Computed values

DD-r²SCAN predicts that a substitutional Tc atom in Si (in its lowest form at each charge) has an Ω$_{rel}$ for q = -1 with E$_F$ at the valence-band maximum of -0.4 Å^3, a relaxation volume in charge state -1 with the Fermi level at the conduction band minimum of 2.3 Å^3, a strain derivative of the defect formation energy, dE_f/dε, for biaxial tension in the (001) plane, q = -1, E$_F$ at the VBM of 3 meV/% and a ∂E$_{form}$/∂ε for [110] uniaxial loading with free lateral relaxation, tensile strain positive, charge -1, Fermi energy at the VBM of 1 meV/%.
DD-r²SCAN predicts that the complex formed by a H interstitial and a H interstitial in 3C-SiC (in its lowest form at each charge) (remark: the pair may not be bound; not checked against measurements) has an Ω$_{rel}$ for q = +2 with E$_F$ at the valence-band maximum of 4.6 Å^3, a relaxation volume in charge state +2 with the Fermi level at the conduction band minimum of 4.0 Å^3, a strain derivative of the defect formation energy, dE_f/dε, for biaxial tension in the (001) plane, q = +2, E$_F$ at the VBM of -91 meV/%, a strain derivative of the defect formation energy for uniaxial stress along [110] (tensile strain positive), charge state +2, E$_F$ at the VBM, minimum over defect orientations of -89 meV/% and a formation energy change per unit tensile strain under [110] uniaxial stress, highest value over orientations, q = +2, E$_F$ at the valence band maximum of -8 meV/%.
HSE predicts that vanadium on the Hf site in monoclinic HfO$_2$ [P2$_1$/c, no. 14] (in its lowest form at each charge) (remark: not checked against measurements) has an Ω$_{rel}$ for q = -1 with E$_F$ at the valence-band maximum of -2.9 Å^3 and a relaxation volume in charge state -1 with the Fermi level at the conduction band minimum of -3.0 Å^3.